DFT results

Task: estimate the SCAN+rVV10 result for the (112̄0) KICl₂ surface (P6₃/mmc) (12.5 Å thick film).
Answer: IP 6.01 eV